[PBE] ordered Cd0.5Zn0.5Se0.5Te0.5 (No. 160), -3.6% isotropic strain within the (10-10) plane: volume = 28 Å³/atom
[Stillinger-Weber (force field)] Zn2SeTe (R3m): volume = 26 Å³/atom
[MACE-MPA-0 (machine-learned potential)] Cu1 Li1 O6 Ta2 (No. 155): volume = 11 Å³/atom
[PBE] Au1 Co1 Cu1 (No. 156), P = 7.5 GPa: volume = 13 Å³/atom